## Nb5Cr (Cmmm), at 10 GPa
PET-OMat-S (machine-learned potential) results
remark: without LO-TO splitting
highest Γ-point phonon frequency: 266 cm^-1

## Rh5Cd (P4/mmm), +2.4% [110] uniaxial strain, lateral dimensions fixed
optB86b-vdW results
density of states within about 0.2 eV of the Fermi energy: 1.395 states/eV per atom

## Mg2HgZnS4 (R3m)
r2SCAN results
average electron effective mass: 0.20 m₀

## In6NP4As (P3m1), pressurized to 0.5 GPa
r2SCAN50 results
calculated energy band gap: 2.0 eV